Q: What does RPBE at r2SCAN's lattice give for the P-B pair (P_Si–B_Si) in alpha-quartz SiO2 (P3_221) (charge 0, C1 symmetry, local vibrational mode: the highest of 6) (remark: its lab check passed, but had no case like this)?
A: The harmonic vibrational frequency is 1291 cm-1.

Task: estimate the HSE06 (partly with r2SCAN force constants) + T-matrix and Boltzmann transport result for a Si interstitial (Si_i) in Ge-I (charge state +2, free-carrier scattering neglected) (remark: the same calculation in r2SCAN missed its lab check on dopants that give free carriers; from a small supercell, whose images affect the defect strongly).
Answer: κL at 300 K with 1 × 10¹⁷ defects/cm³ 66.4 W/m·K, phonon thermal conductivity at 300 K and a defect density of 1 × 10¹⁸ cm⁻³ 65.9 W/m·K, κ_lat(300 K) at a defect concentration of 1×10¹⁹ cm⁻³ 61.8 W/m·K, lattice thermal conductivity (LTC) with 1 × 10^20 defects/cm^3 at T = 300 K 46.5 W/m·K and κ_lat(300 K) at a defect concentration of 1×10²¹ cm⁻³ 26.7 W/m·K

Task: estimate the HSE06+rVV10 on r2SCAN+rVV10 geometries result for single Hf atom on free-standing ML h-BN with an B-rich 5-7 tilt grain boundary (B-B bonds, misorientation 21.8°) (remark: the same calculation in r2SCAN+rVV10 missed its lab check; an electronic state is unsure).
Answer: energy at the top of the pass-through barrier, relative to the atom far from the sheet 1.20 eV and transition-state energy for passing through the sheet, relative to an adatom on the pristine sheet 1.98 eV

Q: What does ωB97M-V//ωB97X-D3(BJ) give for the reactant-complex minimum on the gas-phase potential energy surface for Si(CH3)3(OCH3) + Si(OH)2(OSiH3)2 → Si(CH3)3(OSi(OH)(OSiH3)2) + CH3OH (singlet; second reactant: a molecular model of a geminal silanol; surface modeled: silica) (remark: not checked against measurements)?
A: The enthalpy change from the free reactants at 298 K is -42.3 kJ mol⁻¹.